Computed values

AuLi2 (Pnma); HSE06 (remark: doubtful: it includes the strain energy of another functional's geometry); total energy with respect to the Immm structure 5.76 meV/atom
Pb2SnS3 (Pmmn); r2SCAN; total energy with respect to the Immm structure -6.75 meV/atom
Ti-Mo compound Ti3Mo (Imma); rVV10 (remark: doubtful: it includes the strain energy of another functional's geometry); total energy with respect to the Immm structure 47.31 meV/atom